1. single Cu adatom on Cu(100) with 25% of the surface-layer atoms replaced by Ga: transition-state theory on r2SCAN+rVV10 (remark: not checked against measurements; the added element's arrangement is assumed; the prefactor is assumed, and may be tenfold off) single-path rate of place exchange between adatom and surface atom at 25 °C 930 s⁻¹, single-path rate of place exchange between adatom and surface atom at 100 °C 79000 s⁻¹, single-path rate of place exchange between adatom and surface atom at 250 °C 1.2e+07 s⁻¹, single-path rate of place exchange between adatom and surface atom at 400 °C 2.1e+08 s⁻¹
2. single Mo adatom on Mo(110) with 25% of the surface-layer atoms replaced by Sb: transition-state theory on r2SCAN+rVV10 (remark: not checked against measurements; the added element's arrangement is assumed; the prefactor is assumed, and may be tenfold off) single-path rate of place exchange between adatom and surface atom at 25 °C 2.4e+06 s⁻¹, single-path rate of place exchange between adatom and surface atom at 100 °C 5.9e+07 s⁻¹, single-path rate of place exchange between adatom and surface atom at 250 °C 2.4e+09 s⁻¹, single-path rate of place exchange between adatom and surface atom at 400 °C 2e+10 s⁻¹